First-principles data

crystal, symmetry, system, theory, remark, result
tetragonal Y4RuCo, #97, on the lattice of Sc4RuCo, GGA-PBEsol, -, N(E) within ~0.2 eV of EF 1.085 states/eV per atom
rhombohedral Cu3Sn2S2, #166, -, HSE, -, N(E) within ~0.2 eV of EF 0.356 states/eV per atom
cubic HfCu2Al, #225, on the lattice of TiCu2Al, r²SCAN, -, "N(E) within ~0.2 eV of EF 0.261 states/eV per atom; ⟨vF⟩ 8.473 10⁵ m/s; unscreened plasma energy averaged over polarisation directions 6.059 eV; bulk resistivity × MFP, directional mean 11.22 10⁻¹⁶ Ω m²"
BaCaNb2O6, Fm-3m, at 7.5 GPa, GGA-PBEsol, -, N(E) within ~0.2 eV of EF 0.225 states/eV per atom
rhombohedral CaCuAl4Ge2, #166, -, optB88-vdW, -, N(E) within ~0.2 eV of EF 0.210 states/eV per atom
tetragonal Ti3RePd2, #123, -, HISS, -, N(E) within ~0.2 eV of EF 0.349 states/eV per atom
cubic MnCo2Al, #225, -0.8% biaxial strain in the (001) plane, HSE, -, N(E) within ~0.2 eV of EF 0.465 states/eV per atom; spin polarization near the Fermi level -43.80 %; maximum spin magnetic moment on a single atom 3.919 Bohr magnetons
monoclinic Ca2Au3Ga, #8, -, optB88-vdW, -, N(E) within ~0.2 eV of EF 0.543 states/eV per atom
tetragonal CsCo2P2, #139, +0.8% uniaxial strain along [001], GGA-PBEsol, -, N(E) within ~0.2 eV of EF 0.422 states/eV per atom; strain energy 0.262 meV atom⁻¹; applied uniaxial stress (σ > 0 for tension) 0.611 GPa
tetragonal SrLa2InN, #123, -, HSE, -, N(E) within ~0.2 eV of EF 0.331 states/eV per atom; G_VRH 43.44 GPa; aggregate Young's modulus Y (VRH) 105.3 GPa; elastic tensor component C11 118.2 GPa; elastic tensor component C12 46.57 GPa; elastic tensor component C13 29.74 GPa
hexagonal Au3Ni, #194, -, vdW-DF3-opt1, -, N(E) within ~0.2 eV of EF 0.591 states/eV per atom
C15 NbCr2, Fd-3m, -, LAK, -, N(E) within ~0.2 eV of EF 0.917 states/eV per atom
Hf4CO3, P4/mmm, on the lattice of Hf4CN3, GGA-PBEsol, -, N(E) within ~0.2 eV of EF 0.401 states/eV per atom
orthorhombic PdSi, -, -, r2SCAN+SOC, -, N(E) within ~0.2 eV of EF 0.265 states/eV per atom
orthorhombic TiNbRu3Ga, #38, -, rev-vdW-DF2, -, N(E) within ~0.2 eV of EF 0.207 states/eV per atom
SrNiGa3, I4mm, -, HSE, -, N(E) within ~0.2 eV of EF 0.373 states/eV per atom
hexagonal TaZrVN3, #174, -, BEEF-vdW, -, N(E) within ~0.2 eV of EF 0.389 states/eV per atom
ScVN2, R-3m, -, DFT-LDA, -, N(E) within ~0.2 eV of EF 0.468 states/eV per atom; ⟨vF⟩ 3.398 10⁵ m/s
tetragonal SrRh4P3, #123, -, GGA-PBEsol, -, N(E) within ~0.2 eV of EF 0.342 states/eV per atom; G_VRH 67.41 GPa; aggregate Young's modulus Y (VRH) 171.1 GPa; elastic tensor component C11 277.4 GPa; elastic tensor component C12 142.1 GPa; elastic tensor component C13 72.29 GPa
tetragonal ordered MnIn0.5Ga0.5, #123, -, HISS, -, N(E) within ~0.2 eV of EF 0.293 states/eV per atom; spin polarization near the Fermi level -8.60 %; maximum spin magnetic moment on a single atom 4.516 Bohr magnetons
tetragonal RuRh2Ga3, #123, -, GGA-PBEsol, -, N(E) within ~0.2 eV of EF 0.293 states/eV per atom; G_VRH 95.06 GPa; aggregate Young's modulus Y (VRH) 249.0 GPa; elastic tensor component C11 342.3 GPa; elastic tensor component C12 157.7 GPa; elastic tensor component C13 154.1 GPa
trigonal ordered ZrS1.5Te0.5, #156, on the lattice of Sn2S3Te, BEEF-vdW, doubtful: it relaxed to a cell whose proportions differ from the given one's by over 8%, N(E) within ~0.2 eV of EF 0.281 states/eV per atom
rhombohedral GeSb2Se2Te2, #166, -, DFT-LDA, -, N(E) within ~0.2 eV of EF 0.120 states/eV per atom; G_VRH 34.81 GPa; aggregate Young's modulus Y (VRH) 87.24 GPa; elastic tensor component C11 102.4 GPa; elastic tensor component C12 24.13 GPa; elastic tensor component C13 47.91 GPa
hexagonal Si3C, #186, on the lattice of Ge3C, GGA-PBEsol, -, N(E) within ~0.2 eV of EF 0.155 states/eV per atom
trigonal CaLa2Se3, #164, -, WC, -, N(E) within ~0.2 eV of EF 0.472 states/eV per atom
rhombohedral CdSn2As2, #166, -, HSE, -, N(E) within ~0.2 eV of EF 0.261 states/eV per atom; G_VRH 20.97 GPa; aggregate Young's modulus Y (VRH) 55.68 GPa; elastic tensor component C11 101.6 GPa; elastic tensor component C12 39.21 GPa; elastic tensor component C13 34.14 GPa
Ge3C, P3m1, -, r²SCAN, -, N(E) within ~0.2 eV of EF 0.242 states/eV per atom
rhombohedral LaPdCu2, #160, -, GGA-PBEsol, -, N(E) within ~0.2 eV of EF 0.510 states/eV per atom; ⟨vF⟩ 4.150 10⁵ m/s
tetragonal WSe4, #124, -, SG4, doubtful, N(E) within ~0.2 eV of EF 0.486 states/eV per atom
hexagonal CuAl, #191, on the lattice of NiAl, r2SCAN+SOC, -, N(E) within ~0.2 eV of EF 0.254 states/eV per atom
rhombohedral ordered Al0.4In0.6P0.8Sb0.2, #160, -, vdW-DF-cx, -, N(E) within ~0.2 eV of EF 0.081 states/eV per atom
tetragonal LaAgSb, #109, -, r²SCAN, -, "N(E) within ~0.2 eV of EF 0.608 states/eV per atom; unscreened plasma energy averaged over polarisation directions 2.608 eV; basal-plane Drude plasma energy ħω_p 2.883 eV; intraband plasma energy for polarisation parallel to the c axis 1.945 eV; bulk resistivity × MFP, directional mean 25.40 10⁻¹⁶ Ω m²; basal-plane ρλ 20.91 10⁻¹⁶ Ω m²"